First-principles data

crystal  symmetry  theory  remark  formation energy from the elements [eV/atom]  lab value
Cu₂AlBSe₄  I4̄, No. 82  AM05  -  -0.30  -
rubidium cadmium phosphide (Rb₄CdP₂)  R3̄m, No. 166  optB88-vdW  -  -0.48  -
As₃Se₂  R3̄m, No. 166  r²SCAN  doubtful: it relaxed to a cell whose proportions differ from the given one's by over 8%  -0.01  -
barium bismuth arsenide (BaBiAs)  P2₁/m, No. 11  GGA-PBEsol  -  -0.77  -
MgAu₂GeS₄  I4̄, No. 82  PBEsol+D3(BJ)  -  -0.45  -
zirconium tungsten carbide (Zr₂WC₂)  R3m, No. 160  rVV10  doubtful: it includes the strain energy of another functional's geometry  -0.54  -
ZrZn2  P-62m  r2SCAN+SOC  -  -0.32  ZrZn2 (Fd-3m): formation enthalpy -148 kJ/mol (298 K)
Cu3Ir4Ge2  P-3m1  r2SCAN+rVV10  -  -0.05  -